First-principles data

cobalt digermanide (CoGe2) in Cmce, (100) in-plane biaxial strain of +1.5%; MACE-MPA-0 (machine-learned potential); elastic strain energy: 4.723 meV atom⁻¹; direction-averaged in-plane stress σ_ip (positive for tension): 3.346 GPa
AgCl2F4FrSn in C2, (001) in-plane biaxial strain of +0.8%; PET-MAD-S 1.6 (machine-learned potential); elastic strain energy: 0.306 meV atom⁻¹; direction-averaged in-plane stress σ_ip (positive for tension): 0.235 GPa
Ga5As2Sb3 in R3m, +0.75% biaxial strain in the (0001) plane; CHGNet 0.3.0 (machine-learned potential); elastic strain energy: 0.428 meV atom⁻¹; direction-averaged in-plane stress σ_ip (positive for tension): 0.341 GPa
1T-titanium disulfide in P-3m1, +2% axial strain in the [0001] direction; r2SCAN+D3(BJ); elastic strain energy: 0.598 meV atom⁻¹; σ (uniaxial, tension positive): 0.798 GPa
α-PbO2 in Pbcn, -2.4% uniaxial strain along [100]; r2SCAN; elastic strain energy: 2.142 meV atom⁻¹; σ (uniaxial, tension positive): -1.966 GPa
Sc2O3 in Pbca, +2.4% biaxial strain in the (100) plane; r2SCAN; elastic strain energy: 12.49 meV atom⁻¹; direction-averaged in-plane stress σ_ip (positive for tension): 7.029 GPa
trizinc diantimonide (Zn3Sb2) in C2/m, +2.4% biaxial strain in (010), no Poisson relaxation; r2SCAN; elastic strain energy: 7.918 meV atom⁻¹; direction-averaged in-plane stress σ_ip (positive for tension): 2.081 GPa
BaSrCo4P8 in P4/mmm, +1% biaxial strain in the (001) plane; r2SCAN (remark: doubtful); elastic strain energy: 2.099 meV atom⁻¹